Task: estimate the DFT (PBEsol) result for As2 Cs1 K2 Rb3 (P3m1) (under 2 GPa).
Answer: softest optical mode frequency at q = 0 (negative if unstable) 41.20 cm⁻¹

Task: estimate the DFT (r2SCAN) result for Ca1 Pb1 Se2 (P4/mmm).
Answer: softest optical mode frequency at q = 0 (negative if unstable) 51.65 cm⁻¹

Q: What does hybrid DFT (HSE06) give for Ruddlesden-Popper Ba2ZrO4 ((001)-plane biaxial strain: -3%)?
A: The softest optical mode frequency at q = 0 (negative if unstable) is 89.98 cm⁻¹.

Q: What does BLYP give for Nb1 Pt2 (I4/mmm)?
A: The softest optical mode frequency at q = 0 (negative if unstable) is 86.16 cm⁻¹.

Q: What does PET-MAD-S 1.6 (machine-learned potential) give for Ag2AlF5 (Immm)?
A: The softest optical mode frequency at q = 0 (negative if unstable) is 80.14 cm⁻¹.

Q: What does DFT (PBEsol) give for Be1 Te1 (P4_2/mnm) (under 1 GPa)?
A: The softest optical mode frequency at q = 0 (negative if unstable) is 14.78 cm⁻¹, the orientation-averaged phonon thermal conductivity at 300 K is 25.38 W/(m K), the κ_L perpendicular to c at 300 K is 20.03 W/(m K), the lattice contribution to the c-axis thermal conductivity at 300 K is 36.08 W/(m K) and the κ_l,avg (300 K, no isotope scattering) is 29.88 W/(m K).

Q: What does DFT (r2SCAN) give for MgPbSn2Te4 (P2/m) (+3% biaxial strain in the (001) plane)?
A: The softest optical mode frequency at q = 0 (negative if unstable) is -45.63 cm⁻¹.

Q: What does r2SCAN+D3(BJ) give for baddeleyite-type TiO2 (P21/c)?
A: The softest optical mode frequency at q = 0 (negative if unstable) is 132.0 cm⁻¹, the average high-frequency dielectric constant is 6.927 and the polarization-averaged long-wavelength refractive index is 2.632.
As measured, TiO2 (phase not stated) has a refractive index of 2.7 (in the visible). As measured, TiO2 (rutile, P42/mnm) has an electronic permittivity of 7.33 (low temperature).

Task: estimate the DFT (PBEsol) result for O6 Se2 Sn1 (P2_1/c) (biaxially strained by +2.4% in the (100) plane, cell otherwise fixed).
Answer: softest optical mode frequency at q = 0 (negative if unstable) 30.95 cm⁻¹

Task: estimate the r2SCAN+D3(BJ) result for Bi1 Cu2 La1 O2 Se2 (P4mm).
Answer: softest optical mode frequency at q = 0 (negative if unstable) 49.78 cm⁻¹

Task: estimate the DFT (PBEsol) result for Ag3 Cu1 In2 (P2/m) (remark: doubtful: it relaxed to a cell whose proportions differ from the given one's by over 8%).
Answer: softest optical mode frequency at q = 0 (negative if unstable) 61.90 cm⁻¹, electron-phonon mass enhancement parameter λ 0.387 and mean free path of electrons at 300 K 13.42 nm

Task: estimate the DFT (PBEsol) result for Hg2 S5 Se1 Zn4 (R3m).
Answer: softest optical mode frequency at q = 0 (negative if unstable) 21.79 cm⁻¹